Relaxed structures from a DFT study of Ni on Ga's site in Ga3AlAs4 (P-43m)

They can include metastable forms and reference structures, such as a clean host or a free molecule. Learned potentials proposed many of the starting structures, and made any amorphous part.

A periodic cell (Al6As24Ga17Ni, charge -1, net moment 2 μB), relaxed in HSE06 with forces of up to 0.11 eV/Å left:
48
Lattice="-5.6712 -5.6712 5.6712 -5.6712 5.6712 5.6712 -5.6712 0 -11.3425" pbc="T T T"
As -7.081 -1.385 -9.921
Ga -8.494 0.031 -8.469
As -9.924 -1.412 -7.084
As -7.107 1.479 -7.062
Al -11.308 -5.644 -5.665
Ga -8.474 -2.849 -5.704
Al -5.704 0.031 -5.678
Al -11.363 -0.033 -5.638
Ga -8.534 2.822 -5.642
As -9.894 -4.203 -4.286
As -7.09 -1.411 -4.256
As -12.681 -1.486 -4.183
As -9.943 1.406 -4.236
Ga -14.139 -0.038 -2.862
Ni -11.334 -2.976 -2.842
Ga -5.679 -2.835 -2.839
Ga -8.545 -0.039 -2.81
Ga -2.833 0.005 -2.835
Ga -11.34 2.847 -2.836
Ga -5.67 2.834 -2.841
As -10.006 -1.485 -1.483
As -7.096 -4.248 -1.41
As -15.593 -1.412 -1.415
As -4.256 -1.414 -1.412
As -12.737 1.405 -1.436
As -7.098 1.413 -1.424
As -9.929 4.288 -1.42
Ga -8.539 -2.799 -0.03
Al -11.32 -0.03 -0.028
Al -5.674 0.013 0.003
Ga -8.515 2.845 -0.01
As -9.918 -4.253 1.409
As -12.755 -1.415 1.414
As -7.088 -1.415 1.411
As -9.928 1.414 1.409
As -4.242 1.421 1.411
As -7.082 4.256 1.414
Ga -5.668 -2.834 2.842
Ga -14.182 0.027 2.799
Ga -8.505 0.005 2.836
Ga -5.659 2.834 2.839
As -7.091 -4.252 4.263
As -9.924 -1.415 4.261
As -7.08 1.412 4.264
Ga -8.473 -2.799 5.701
Al -11.338 0.014 5.67
Ga -8.495 2.845 5.681
As -9.913 1.416 7.097

A periodic cell (Al6As24Ga17Ni, charge -2, net moment 1 μB), relaxed in HSE06 with forces of up to 0.13 eV/Å left:
48
Lattice="-5.6712 -5.6712 5.6712 -5.6712 5.6712 5.6712 -5.6712 0 -11.3425" pbc="T T T"
As -7.074 -1.387 -9.92
Ga -8.471 0.036 -8.442
As -9.909 -1.419 -7.067
As -7.028 1.492 -7.134
Ga -8.513 -2.908 -5.662
Al -5.732 0.028 -5.689
Ga -8.496 2.762 -5.684
As -7.104 -1.426 -4.256
As -4.251 1.411 -4.271
As -9.98 -4.184 -4.218
As -12.708 -1.502 -4.221
As -9.939 1.389 -4.24
Ni -11.33 -2.835 -2.835
Ga -5.689 -2.83 -2.83
Ga -8.545 -0.052 -2.786
Ga -2.835 0.011 -2.835
Ga -11.34 2.827 -2.835
As -7.111 -4.252 -1.413
As -9.97 -1.491 -1.442
As -15.577 -1.428 -1.416
As -4.252 -1.414 -1.407
As -12.741 1.388 -1.432
As -7.087 1.42 -1.422
As -9.936 4.287 -1.423
Ga -8.519 -2.781 -0.004
Al -16.952 0.025 0.014
Al -11.302 -0.039 -0.026
Al -5.666 0.019 0.012
Ga -8.521 2.847 -0.018
As -12.772 -1.421 1.396
As -7.065 -1.408 1.438
As -9.934 1.427 1.418
As -4.228 1.418 1.414
As -7.088 4.257 1.409
Ga -11.354 -2.832 2.809
Ga -14.209 0.037 2.769
Ga -8.506 0.017 2.837
Ga -5.651 2.838 2.831
Ga -5.656 -2.833 2.862
As -9.945 -1.407 4.236
As -7.088 -4.26 4.27
As -7.075 1.424 4.257
Ga -8.491 -2.782 5.676
Al -11.346 0.019 5.662
Al -5.708 -0.044 5.703
Ga -8.489 2.846 5.689
As -9.921 1.418 7.094
Ga -8.462 -0.055 8.455

A periodic cell (Al6As24Ga17Ni, charge -3), relaxed in HSE06:
48
Lattice="-5.6712 -5.6712 5.6712 -5.6712 5.6712 5.6712 -5.6712 0 -11.3425" pbc="T T T"
As -7.067 -1.401 -9.929
Ga -8.445 0.018 -8.416
As -6.947 1.493 -7.199
As -9.912 -1.439 -7.061
Al -5.745 0.006 -5.705
Ga -8.441 2.725 -5.74
Ga -8.551 -2.943 -5.622
Al -11.377 -0.051 -5.63
As -7.112 -1.44 -4.254
As -9.914 1.393 -4.261
As -10.04 -4.178 -4.16
As -12.631 -1.521 -4.17
Ni -11.328 -2.841 -2.847
Ga -5.695 -2.839 -2.832
Ga -8.561 -0.062 -2.777
Ga -2.828 0.014 -2.846
Ga -11.332 2.805 -2.844
As -10.032 -1.521 -1.517
As -7.121 -4.269 -1.429
As -15.553 -1.439 -1.432
As -4.25 -1.412 -1.414
As -12.75 1.392 -1.429
As -7.075 1.42 -1.431
As -9.926 4.271 -1.43
Ga -8.553 -2.766 -0.06
Al -11.287 -0.05 -0.058
Al -16.919 0.009 0.02
Al -5.66 0.021 0.014
Ga -8.511 2.842 -0.021
As -9.919 -4.27 1.377
As -12.751 -1.441 1.37
As -7.077 -1.418 1.421
As -9.934 1.423 1.411
As -4.196 1.401 1.41
As -7.072 4.258 1.401
Ga -14.216 0.017 2.727
Ga -11.334 -2.835 2.798
Ga -8.496 0.022 2.83
Ga -5.624 2.831 2.814
Ga -5.664 -2.835 2.859
As -9.919 -1.417 4.236
As -7.055 1.427 4.246
As -7.077 -4.275 4.277
Al -11.335 0.021 5.644
Ga -8.438 -2.765 5.712
Ga -8.485 2.84 5.677
As -9.921 1.42 7.089
Ga -8.433 -0.063 8.43

A periodic cell (Al6As24Ga17Ni, charge +3), relaxed in HSE06:
48
Lattice="-5.6712 -5.6712 5.6712 -5.6712 5.6712 5.6712 -5.6712 0 -11.3425" pbc="T T T"
As -7.057 1.515 -7.169
Ga -8.494 -2.767 -5.691
Al -11.302 -0.015 -5.658
Al -5.601 0.043 -5.701
Ga -8.514 2.902 -5.654
As -7.068 -1.381 -4.289
As -9.919 1.418 -4.264
As -9.978 -4.129 -4.151
As -12.7 -1.532 -4.159
Ga -8.484 0.011 -2.893
Ni -11.352 -2.834 -2.82
Ga -14.187 0.004 -2.777
Ga -2.833 -0.022 -2.839
Ga -11.339 2.846 -2.835
Ga -5.677 2.831 -2.81
As -9.976 -1.531 -1.514
As -15.617 -1.376 -1.374
As -4.249 -1.425 -1.424
As -12.763 1.425 -1.404
As -7.106 1.398 -1.412
As -9.919 4.243 -1.41
Ga -8.474 -2.904 0.011
Al -11.382 -0.019 -0.017
Al -5.674 -0.02 -0.016
Al -0.069 0.047 0.034
Ga -8.492 2.82 0.015
As -9.924 -4.237 1.439
As -12.766 -1.391 1.442
As -7.099 -1.416 1.398
As -9.91 1.374 1.386
As -4.293 1.427 1.426
As -7.082 4.245 1.425
Ga -5.654 -2.846 2.803
Ga -8.502 -0.018 2.833
Ga -2.826 0.012 2.764
Ga -11.316 2.832 2.792
Ga -14.186 0.017 2.907
Ga -5.69 2.837 2.875
As -7.084 -4.236 4.232
As -4.252 -1.397 4.237
As -12.714 1.426 4.243
As -9.91 -1.412 4.268
As -7.091 1.377 4.279
Ga -8.533 -2.9 5.654
Al -11.335 -0.02 5.686
Ga -8.513 2.816 5.652
As -9.897 1.391 7.08
As -7.092 4.241 7.084

A periodic cell (Al6As24Ga17Ni, charge +2, net moment 1 μB), relaxed in HSE06 with forces of up to 0.12 eV/Å left:
48
Lattice="-5.6712 -5.6712 5.6712 -5.6712 5.6712 5.6712 -5.6712 0 -11.3425" pbc="T T T"
As -7.076 -1.407 -9.931
As -9.899 -1.402 -7.106
As -7.08 1.544 -7.128
Ga -8.467 -2.814 -5.716
Al -11.299 -0.04 -5.653
Al -5.618 0.048 -5.707
Ga -8.529 2.871 -5.636
As -7.065 -1.394 -4.306
As -9.931 1.41 -4.251
As -9.932 -4.127 -4.207
As -12.704 -1.518 -4.168
Ga -8.498 -0.025 -2.891
Ni -11.334 -2.881 -2.835
Ga -14.17 -0.023 -2.796
Ga -2.824 -0.022 -2.841
Ga -11.334 2.849 -2.839
Ga -5.676 2.823 -2.823
As -9.98 -1.511 -1.49
As -15.608 -1.393 -1.381
As -4.244 -1.429 -1.424
As -12.738 1.413 -1.429
As -7.11 1.387 -1.427
As -9.915 4.264 -1.423
Ga -8.48 -2.894 -0.002
Al -11.372 -0.035 -0.021
Al -5.67 -0.016 -0.017
Ga -8.497 2.823 -0.002
As -9.915 -4.247 1.429
As -12.767 -1.401 1.437
As -7.093 -1.419 1.396
As -9.914 1.379 1.386
As -4.278 1.415 1.414
As -7.074 4.238 1.419
Ga -5.647 -2.842 2.81
Ga -8.501 -0.017 2.832
Ga -2.813 0.029 2.788
Ga -11.321 2.837 2.796
Ga -14.178 0.028 2.865
Ga -5.672 2.831 2.866
As -7.071 -4.245 4.235
As -12.718 1.418 4.242
As -9.91 -1.422 4.266
As -7.079 1.376 4.28
Al -5.693 -5.626 5.695
Ga -8.514 -2.893 5.659
Al -11.328 -0.012 5.681
Ga -8.499 2.823 5.664
As -9.889 1.392 7.091

A periodic cell (Al6As24Ga17Ni, charge +1, net moment 2 μB), relaxed in DD-RSH-CAM with forces of up to 0.14 eV/Å left:
48
Lattice="-5.6712 -5.6712 5.6712 -5.6712 5.6712 5.6712 -5.6712 0 -11.3425" pbc="T T T"
Ga -8.5 -0.003 -8.503
As -9.923 -1.428 -7.084
As -7.108 1.456 -7.117
As -9.934 4.254 -7.069
Al -11.339 -5.662 -5.659
Ga -8.505 -2.872 -5.681
Al -11.323 -0.024 -5.666
Al -5.686 0.018 -5.705
Ga -8.517 2.813 -5.675
As -9.948 -4.216 -4.256
As -7.083 -1.422 -4.282
As -4.265 1.403 -4.262
As -9.943 1.414 -4.25
Ga -8.471 0.021 -2.877
Ni -11.269 -2.772 -2.776
Ga -5.678 -2.824 -2.829
Ga -14.185 -0.017 -2.825
Ga -2.839 -0.016 -2.842
Ga -11.348 2.843 -2.837
As -4.255 -1.419 -1.411
As -12.748 1.411 -1.429
As -7.073 1.427 -1.416
As -9.937 4.275 -1.428
As -9.821 -1.308 -1.32
Ga -8.48 -2.886 0.015
Al -11.368 0.019 0.023
Al -5.67 -0.007 -0.006
Ga -8.519 2.84 -0.016
As -12.76 -1.424 1.411
As -7.077 -1.413 1.418
As -1.415 -1.405 1.412
As -9.923 1.428 1.428
As -4.271 1.398 1.417
As -7.086 4.244 1.416
Ga -5.669 -2.852 2.842
Ga -11.331 -2.835 2.825
Ga -14.202 0.009 2.798
Ga -8.505 -0.007 2.838
Ga -5.665 2.832 2.839
As -12.752 1.395 4.241
As -7.085 -4.268 4.253
As -9.926 -1.413 4.26
As -7.081 1.403 4.266
Ga -8.515 -2.879 5.665
Al -11.35 -0.011 5.672
Ga -8.499 2.826 5.678
As -7.119 -1.425 7.074
As -9.93 1.407 7.081

A periodic cell (Al6As24Ga17Ni, charge -1, net moment 2 μB), relaxed in DD-RSH-CAM with forces of up to 0.13 eV/Å left:
48
Lattice="-5.6712 -5.6712 5.6712 -5.6712 5.6712 5.6712 -5.6712 0 -11.3425" pbc="T T T"
As -7.08 -1.387 -9.925
Ga -8.509 0.013 -8.474
As -7.116 1.422 -7.043
Ga -8.479 -2.848 -5.7
Al -5.7 0.01 -5.659
Ga -8.529 2.821 -5.647
As -9.885 -4.257 -4.305
As -12.711 -1.446 -4.223
As -7.092 -1.416 -4.245
As -9.943 1.405 -4.244
Ni -11.334 -2.957 -2.842
Ga -5.678 -2.836 -2.831
Ga -8.533 -0.023 -2.805
Ga -2.834 0.002 -2.835
Ga -11.34 2.847 -2.835
As -7.095 -4.25 -1.402
As -9.973 -1.445 -1.445
As -4.258 -1.41 -1.409
As -12.737 1.404 -1.429
As -7.086 1.419 -1.416
As -9.93 4.285 -1.415
Ga -8.526 -2.792 -0.015
Al -16.985 0.007 -0.012
Al -11.312 -0.013 -0.014
Al -5.671 0.013 0.004
Ga -8.512 2.846 -0.008
As -9.916 -4.257 1.407
As -12.745 -1.415 1.406
As -7.075 -1.408 1.417
As -9.925 1.422 1.417
As -4.242 1.42 1.404
As -7.081 4.261 1.411
Ga -11.339 -2.839 2.827
Ga -5.671 -2.837 2.846
Ga -14.168 0.009 2.806
Ga -8.505 0.004 2.836
Ga -5.66 2.834 2.831
As -7.094 -4.256 4.266
As -9.936 -1.408 4.255
As -4.264 -1.413 4.266
As -7.084 1.421 4.255
Ga -8.486 -2.792 5.686
Al -11.34 0.013 5.67
Al -5.699 -0.014 5.689
Ga -8.498 2.846 5.678
As -9.924 1.42 7.089
Ga -8.479 -0.023 8.476
As -9.919 -1.417 9.918

A periodic cell (Al6As24Ga17Ni, charge -2, net moment 1 μB), relaxed in DD-RSH-CAM with forces of up to 0.21 eV/Å left:
48
Lattice="-5.6712 -5.6712 5.6712 -5.6712 5.6712 5.6712 -5.6712 0 -11.3425" pbc="T T T"
As -7.081 -1.407 -9.925
Ga -8.484 0.005 -8.445
As -9.927 -1.428 -7.062
As -7.05 1.441 -7.127
Al -5.729 0.012 -5.692
Ga -8.489 2.769 -5.703
Ga -8.522 -2.9 -5.643
As -9.928 1.404 -4.251
As -4.262 1.409 -4.272
As -9.979 -4.237 -4.246
As -12.701 -1.468 -4.228
As -7.094 -1.419 -4.249
Ni -11.298 -2.845 -2.809
Ga -5.689 -2.827 -2.82
Ga -8.533 -0.027 -2.791
Ga -2.837 0.011 -2.838
Ga -11.34 2.823 -2.837
As -7.113 -4.259 -1.417
As -9.956 -1.42 -1.418
As -4.263 -1.402 -1.402
As -12.753 1.406 -1.424
As -7.073 1.426 -1.422
As -9.933 4.27 -1.418
Ga -8.532 -2.784 -0.017
Al -16.964 -0.004 0.006
Al -11.314 -0.012 -0.016
Al -5.672 0.02 0.018
Ga -8.511 2.845 -0.011
As -12.763 -1.424 1.392
As -7.082 -1.41 1.43
As -9.942 1.436 1.421
As -4.228 1.41 1.413
As -7.075 4.268 1.406
Ga -11.343 -2.823 2.814
Ga -14.21 0.017 2.767
Ga -8.506 0.027 2.837
Ga -5.651 2.835 2.82
Ga -5.669 -2.831 2.857
As -9.927 -1.409 4.247
As -7.083 -4.266 4.269
As -7.065 1.426 4.259
Ga -8.474 -2.784 5.691
Al -11.342 0.021 5.654
Al -5.704 -0.029 5.704
Ga -8.5 2.84 5.682
As -9.931 1.416 7.096
Ga -8.461 -0.041 8.454
As -9.913 -1.425 9.91

A periodic cell (Al6As24Ga17Ni, charge -3), relaxed in DD-RSH-CAM:
48
Lattice="-5.6712 -5.6712 5.6712 -5.6712 5.6712 5.6712 -5.6712 0 -11.3425" pbc="T T T"
As -7.064 -1.396 -9.931
Ga -8.441 0.02 -8.413
As -6.937 1.492 -7.2
As -9.913 -1.434 -7.058
Al -5.75 0.005 -5.705
Ga -8.437 2.722 -5.744
Ga -8.555 -2.946 -5.619
Al -11.38 -0.05 -5.63
As -7.113 -1.438 -4.254
As -9.915 1.393 -4.266
As -4.25 1.397 -4.3
As -10.049 -4.178 -4.159
As -12.622 -1.52 -4.17
Ni -11.329 -2.841 -2.847
Ga -5.697 -2.839 -2.83
Ga -8.565 -0.063 -2.775
Ga -2.828 0.014 -2.846
Ga -11.332 2.805 -2.844
As -10.041 -1.52 -1.517
As -7.123 -4.273 -1.426
As -15.551 -1.438 -1.432
As -4.252 -1.411 -1.411
As -12.749 1.392 -1.424
As -7.072 1.417 -1.431
As -9.929 4.275 -1.428
Ga -8.557 -2.762 -0.062
Al -11.284 -0.048 -0.057
Al -16.914 0.007 0.02
Al -5.66 0.021 0.014
Ga -8.511 2.84 -0.022
As -12.75 -1.437 1.366
As -7.074 -1.418 1.418
As -9.937 1.422 1.412
As -4.194 1.398 1.406
As -7.07 4.259 1.398
Ga -14.22 0.019 2.724
Ga -11.334 -2.835 2.795
Ga -8.496 0.02 2.83
Ga -5.622 2.831 2.812
Ga -5.663 -2.835 2.862
As -9.922 -1.417 4.24
As -7.052 1.426 4.246
As -7.075 -4.279 4.282
Al -11.336 0.021 5.644
Ga -8.434 -2.761 5.713
Ga -8.484 2.839 5.678
As -9.924 1.416 7.089
Ga -8.428 -0.064 8.428

A periodic cell (Al6As24Ga17Ni, charge +3), relaxed in DD-RSH-CAM:
48
Lattice="-5.6712 -5.6712 5.6712 -5.6712 5.6712 5.6712 -5.6712 0 -11.3425" pbc="T T T"
Ga -8.474 0.021 -8.528
As -7.056 1.506 -7.141
Ga -8.494 -2.803 -5.684
Al -11.329 -0.024 -5.669
Al -5.643 0.037 -5.716
Ga -8.518 2.872 -5.667
Al -11.36 -5.625 -5.625
As -7.065 -1.393 -4.283
As -9.935 1.406 -4.261
As -9.98 -4.127 -4.177
As -4.256 1.399 -4.235
Ga -8.492 -0.008 -2.87
Ni -11.345 -2.688 -2.811
Ga -14.177 -0.01 -2.814
Ga -2.832 -0.036 -2.835
Ga -11.337 2.848 -2.839
Ga -5.684 2.816 -2.843
As -15.616 -1.381 -1.386
As -4.255 -1.426 -1.422
As -12.748 1.415 -1.416
As -7.086 1.407 -1.407
As -9.92 4.262 -1.416
As -9.838 -1.439 -1.345
Ga -8.454 -2.933 0.042
Al -11.357 -0.013 -0.006
Al -5.676 -0.035 -0.011
Ga -8.5 2.822 0
As -12.767 -1.393 1.425
As -7.074 -1.42 1.422
As -1.415 -1.407 1.411
As -9.903 1.399 1.41
As -4.298 1.403 1.421
As -7.08 4.242 1.425
Ga -5.651 -2.865 2.832
Ga -8.506 -0.034 2.835
Ga -11.333 2.828 2.81
Ga -14.211 0.031 2.851
Ga -5.673 2.833 2.865
As -7.084 -4.269 4.238
As -4.252 -1.402 4.244
As -12.715 1.403 4.249
As -9.939 -1.417 4.25
As -7.097 1.398 4.261
Ga -8.554 -2.928 5.629
Al -11.338 -0.034 5.684
Ga -8.504 2.817 5.666
As -7.156 -1.459 7.033
As -9.919 1.404 7.071

A periodic cell (Al6As24Ga17Ni, charge +3), relaxed in DD-RSH-CAM:
48
Lattice="-5.6712 -5.6712 5.6712 -5.6712 5.6712 5.6712 -5.6712 0 -11.3425" pbc="T T T"
As -9.91 -1.411 -7.088
As -7.087 1.437 -7.097
As -9.942 4.267 -7.062
Ga -8.488 -2.835 -5.68
Al -5.632 0.013 -5.686
Ga -8.524 2.832 -5.664
As -7.07 -1.404 -4.279
As -9.936 1.394 -4.252
As -9.936 -4.221 -4.238
As -4.256 1.419 -4.24
Ga -8.477 -0.009 -2.86
Ni -11.335 -2.698 -2.824
Ga -2.831 -0.024 -2.838
Ga -11.34 2.824 -2.834
Ga -5.674 2.827 -2.837
As -4.245 -1.407 -1.411
As -12.75 1.397 -1.418
As -7.078 1.416 -1.415
As -9.925 4.256 -1.415
As -9.823 -1.389 -1.315
Al -11.36 -0.008 0.021
Al -5.664 -0.012 -0.007
Al -0.035 0.011 0.018
Ga -8.503 2.814 -0.007
Ga -8.448 -2.899 0.051
As -12.775 -1.411 1.419
As -7.059 -1.393 1.43
As -9.914 1.418 1.418
As -4.275 1.421 1.42
As -7.088 4.257 1.414
Ga -5.658 -2.848 2.83
Ga -8.504 -0.017 2.835
Ga -2.821 0.004 2.804
Ga -11.325 2.835 2.835
Ga -5.684 2.833 2.836
Ga -14.193 0.004 2.86
As -7.079 -4.25 4.242
As -9.951 -1.393 4.239
As -12.734 1.419 4.246
As -7.089 1.414 4.257
Ga -8.557 -2.891 5.616
Al -11.349 -0.016 5.675
Al -5.654 -0.015 5.654
Ga -8.507 2.81 5.672
As -7.176 -1.406 7.005
As -9.931 1.41 7.08
As -7.087 4.253 7.086
Ga -8.529 -0.014 8.526

A periodic cell (Al6As24Ga17Ni, charge +2, net moment 1 μB), relaxed in DD-RSH-CAM:
48
Lattice="-5.6712 -5.6712 5.6712 -5.6712 5.6712 5.6712 -5.6712 0 -11.3425" pbc="T T T"
As -7.096 1.447 -7.079
Ga -8.46 -2.797 -5.714
Al -11.333 -0.002 -5.661
Al -5.635 0.029 -5.672
Ga -8.516 2.849 -5.653
As -9.802 -4.351 -4.366
As -7.076 -1.394 -4.267
As -12.769 -1.426 -4.236
As -9.937 1.412 -4.246
Ni -11.255 -2.918 -2.921
Ga -14.187 0.008 -2.824
Ga -8.509 -0.005 -2.847
Ga -2.824 -0.013 -2.832
Ga -5.658 2.808 -2.819
Ga -11.333 2.857 -2.841
As -9.944 -1.425 -1.406
As -4.252 -1.413 -1.417
As -12.731 1.409 -1.434
As -7.091 1.405 -1.407
As -9.922 4.264 -1.407
Ga -8.501 -2.852 0.004
Al -11.345 0.006 0.009
Al -5.673 -0.016 -0.01
Al -0.037 -0.01 -0.025
Ga -8.501 2.831 0.001
As -9.908 -4.253 1.428
As -12.728 -1.433 1.419
As -7.082 -1.408 1.412
As -1.418 -1.409 1.41
As -9.911 1.414 1.417
As -4.269 1.41 1.403
As -7.08 4.253 1.422
Ga -5.664 -2.839 2.825
Ga -8.506 -0.016 2.837
Ga -2.827 0.018 2.809
Ga -11.328 2.835 2.826
Ga -5.679 2.814 2.831
Ga -14.141 -0.023 2.872
As -7.086 -4.241 4.25
As -9.93 -1.411 4.263
As -4.257 -1.4 4.256
As -12.735 1.426 4.262
As -7.091 1.403 4.261
As -4.254 4.248 4.253
Ga -8.51 -2.852 5.672
Al -11.341 -0.009 5.681
Ga -8.507 2.83 5.666
As -9.926 1.419 7.079

A periodic cell (Al6As24Ga17Ni, charge -1, net moment 2 μB), relaxed in HSE06:
48
Lattice="-5.6712 -5.6712 5.6712 -5.6712 5.6712 5.6712 -5.6712 0 -11.3425" pbc="T T T"
As -7.083 -1.41 -9.92
Ga -8.474 0.022 -8.473
As -7.016 1.472 -7.157
As -9.902 -1.417 -7.069
Al -5.698 0.02 -5.699
Ga -8.488 2.784 -5.702
Al -11.315 -5.653 -5.644
Ga -8.524 -2.886 -5.642
As -7.091 -1.415 -4.264
As -9.926 1.394 -4.254
As -4.258 1.409 -4.258
As -10.001 -4.197 -4.188
Ga -5.678 -2.827 -2.837
Ni -11.338 -2.698 -2.829
Ga -8.519 -0.029 -2.809
Ga -2.835 0 -2.836
Ga -11.341 2.822 -2.836
As -7.095 -4.256 -1.422
As -9.893 -1.456 -1.376
As -15.59 -1.415 -1.408
As -4.249 -1.42 -1.409
As -12.756 1.395 -1.418
As -7.079 1.415 -1.421
As -9.928 4.264 -1.423
Ga -8.481 -2.828 0.03
Al -11.316 -0.022 -0.009
Al -5.663 0.006 0.009
Ga -8.512 2.836 -0.015
As -12.78 -1.416 1.397
As -7.061 -1.413 1.442
As -9.926 1.425 1.419
As -4.245 1.416 1.421
As -7.09 4.25 1.41
Ga -11.36 -2.828 2.81
Ga -14.21 0.025 2.798
Ga -8.505 0.008 2.836
Ga -5.661 2.843 2.838
Ga -5.65 -2.831 2.86
As -9.948 -1.412 4.23
As -7.082 -4.263 4.257
As -7.082 1.423 4.254
Ga -8.528 -2.829 5.641
Al -11.349 0.006 5.664
Al -5.694 -0.027 5.683
Ga -8.499 2.835 5.684
As -7.112 -1.467 7.053
As -9.928 1.413 7.092
Ga -8.488 -0.032 8.478

A periodic cell (Al6As24Ga17Ni, net moment 3 μB), relaxed in DD-RSH-CAM with forces of up to 0.12 eV/Å left:
48
Lattice="-5.6712 -5.6712 5.6712 -5.6712 5.6712 5.6712 -5.6712 0 -11.3425" pbc="T T T"
Ga -8.485 0.002 -8.489
As -9.926 -1.409 -7.079
As -7.064 1.42 -7.09
Ga -8.528 -2.878 -5.663
Al -5.694 -0.007 -5.684
Ga -8.5 2.799 -5.691
As -12.745 -1.404 -4.256
As -7.093 -1.43 -4.273
As -9.938 1.411 -4.267
As -4.264 1.394 -4.254
As -12.752 4.255 -4.258
As -9.953 -4.237 -4.228
Ga -8.486 0.013 -2.87
Ni -11.318 -2.779 -2.792
Ga -5.687 -2.826 -2.821
Ga -2.834 -0.016 -2.834
Ga -11.34 2.829 -2.836
As -15.595 -1.41 -1.415
As -4.265 -1.412 -1.406
As -12.769 1.415 -1.431
As -7.07 1.427 -1.425
As -9.929 4.256 -1.415
As -9.847 -1.333 -1.329
Ga -8.492 -2.882 0.015
Al -16.999 0.004 0.013
Al -11.378 0.019 0.014
Al -5.674 0.001 0.004
Ga -8.511 2.833 -0.012
As -12.767 -1.429 1.406
As -7.085 -1.42 1.424
As -9.938 1.429 1.42
As -4.255 1.405 1.414
As -7.078 4.254 1.402
Ga -11.321 -2.82 2.825
Ga -14.202 -0.007 2.799
Ga -8.508 0.007 2.831
Ga -5.658 2.842 2.83
Ga -5.659 -2.841 2.853
As -12.761 1.392 4.244
As -7.079 1.424 4.242
As -7.084 -4.267 4.254
As -9.909 -1.415 4.259
Ga -8.487 -2.84 5.684
Al -11.337 -0.005 5.661
Al -5.694 -0.005 5.668
Ga -8.505 2.831 5.669
As -9.94 1.419 7.079
Ga -8.507 -0.011 8.477

A periodic cell (Al6As24Ga17Ni, atomic moments summing to 2.2 μB), relaxed in r2SCAN:
48
Lattice="-5.6712 -5.6712 5.6712 -5.6712 5.6712 5.6712 -5.6712 0 -11.3425" pbc="T T T"
Ga -8.485 0.018 -8.5
As -9.916 -1.416 -7.088
As -7.03 1.468 -7.142
Al -11.344 -5.651 -5.652
Ga -8.526 -2.847 -5.651
Al -11.33 -0.017 -5.652
Al -5.665 0.018 -5.687
Ga -8.487 2.823 -5.691
As -7.086 -1.411 -4.266
As -9.92 1.423 -4.255
As -9.986 -4.197 -4.192
As -12.695 -1.474 -4.2
Ni -11.339 -2.829 -2.826
Ga -14.152 -0.021 -2.836
Ga -8.526 -0.02 -2.842
Ga -2.834 0.003 -2.837
Ga -11.342 2.842 -2.832
Ga -5.676 2.835 -2.829
As -9.985 -1.465 -1.47
As -15.592 -1.405 -1.403
As -4.257 -1.421 -1.423
As -12.764 1.422 -1.411
As -7.104 1.404 -1.42
As -9.917 4.261 -1.417
Ga -8.524 -2.83 -0.024
Al -11.354 -0.019 -0.015
Al -5.674 0 -0.002
Ga -8.501 2.839 0
As -9.923 -4.246 1.417
As -12.769 -1.419 1.419
As -7.1 -1.415 1.408
As -1.42 -1.414 1.417
As -9.92 1.402 1.398
As -4.253 1.413 1.417
As -7.079 4.257 1.422
Ga -5.666 -2.831 2.829
Ga -14.195 0.021 2.827
Ga -8.505 0.004 2.838
Ga -11.341 2.827 2.822
Ga -5.661 2.838 2.845
As -7.085 -4.248 4.253
As -9.914 -1.423 4.26
As -12.756 1.415 4.257
As -7.077 1.408 4.264
Ga -8.484 -2.835 5.69
Al -11.334 0 5.672
Ga -8.505 2.832 5.668
As -9.91 1.409 7.094
